Calculated properties

Q: What does PBE give for tetragonal Hg2SeTe (space group P-4m2) (-4.5% uniaxial strain along [001])?
A: The computed VBM–CBM gap is 0.00 eV.

Task: estimate the r²SCAN+D4 result for orthorhombic AlB3N4 (space group Imm2).
Answer: computed VBM–CBM gap 3.09 eV

Task: estimate the TPSS result for cubic GeSi7 (space group P-43m).
Answer: computed VBM–CBM gap 0.44 eV

Q: What does PBEsol give for hexagonal Fe3Sn intermetallic (space group P63/mmc) (spins alternating (0001) planes)?
A: The computed VBM–CBM gap is 0.00 eV.

Task: estimate the r2SCAN result for hexagonal GeSnO4 (space group P-6m2).
Answer: computed VBM–CBM gap 2.85 eV

Task: estimate the AM05 result for trigonal MoNb2CN2 (space group P3m1).
Answer: computed VBM–CBM gap 0.00 eV

Q: What does PBE give for monoclinic MnFe4Pt2Ni3 intermetallic (space group Pm) (+0.5% uniaxial strain along [010])?
A: The computed VBM–CBM gap is 0.00 eV.

Q: What does PBE give for orthorhombic silver oxide Ag2O3 (space group Fdd2) (+1.6% uniaxial strain along [001])?
A: The computed VBM–CBM gap is 0.36 eV.